Calculated properties

tetragonal Nb5CrMn4 (P4/mmm, tetragonal)
functional: PET-OMat-S (machine-learned potential)
formation energy from the elements: -0.1 eV/atom

ordered GeSe0.5Te0.5, two-dimensional crystal, -1.5% uniaxial strain along a shortest lattice vector
functional: HSE12s
calculated band-gap energy: 0.7 eV

Zn2HgP6F6 (C2/m)
functional: vdW-DF3-opt1
harmonic mean of the directional hole effective masses: 2.348 mₑ

orthorhombic Fe3Pt2PdNi6 (Pmm2, orthorhombic), at 5 GPa
functional: PBEsol
DOS within ~0.4 eV of EF: 0.937 states/eV per atom
spin polarization P close to the Fermi level: -56.55 %
highest spin magnetic moment among all atomic sites: 3.044 μB

tetragonal ScZrTaO6 (P4_2nm, tetragonal)
functional: r2SCAN
average volume per atom: 12 Å³ per atom

triclinic C18H14O2Se2 (P-1, triclinic), at 2 GPa
functional: HSEsol
calculated band-gap energy: 0.9 eV

hexagonal SrCoCu4 (P-6m2, hexagonal)
functional: PBEsol
net magnetization: 0.1 Bohr magnetons per atom

hexagonal ZrO (P-62m), +0.5% biaxial strain in the (0001) plane
functional: BLYP
DOS within ~0.2 eV of EF: 0.070 states/eV per atom
strain energy Es: 0.680 meV atom⁻¹
mean biaxial stress (tension positive): 1.437 GPa

orthorhombic Cs4Au2AsSb (Amm2, orthorhombic)
functional: PBEsol
conduction-band effective mass: 0.44 mₑ

tetragonal Nb2VCr (P4/mmm, tetragonal)
functional: RPA@r²SCAN
remark: doubtful: it includes the strain energy of another functional's geometry
formation energy from the elements: 0.1 eV/atom

Ga7AlTe3Se5 (P3m1), +0.75% biaxial strain in the (0001) plane
functional: MACE-MPA-0+D3(BJ) (machine-learned potential)
average volume per atom: 27 Å³ per atom

tetragonal Sr3PbS4 (P4/mmm, tetragonal), on the lattice of Sr3CaS4
functional: LDA
harmonic mean of the directional hole effective masses: 0.185 mₑ